Q: What does RPBE + transition-state theory with r2SCAN vibrations give for Pt2Si [I4/mmm] (stoichiometric crystal) (remark: the same calculation in r2SCAN missed its lab check on diffusion in compounds; a lower path may exist)?
A: The E_a(Pt, ∥ c, 300 °C) for net transport, non-tracer is 2.62 eV, the log10 D_Pt (cm²/s) at 100 °C, ∥ c, net transport, not tracer is -36.6, the log10 D_Pt (cm²/s) at 300 °C, ∥ c, net transport, not tracer is -24.2 and the log10 D_Pt (cm²/s) at 400 °C, ∥ c, net transport, not tracer is -20.8.

Task: estimate the RPBE + transition-state theory with r2SCAN vibrations result for AlPt [P2_13] (Pt excess of 0.2 at.%) (remark: the same calculation in r2SCAN missed its lab check on diffusion in compounds; a lower path may exist).
Answer: activation energy for net-transport (not tracer) diffusion of Pt at 300 °C 1.65 eV, log₁₀(D / cm² s⁻¹) for net Pt transport at 100 °C (non-tracer) -26.9, log₁₀(D / cm² s⁻¹) for net Pt transport at 300 °C (non-tracer) -19.2 and log₁₀(D / cm² s⁻¹) for net Pt transport at 400 °C (non-tracer) -17.0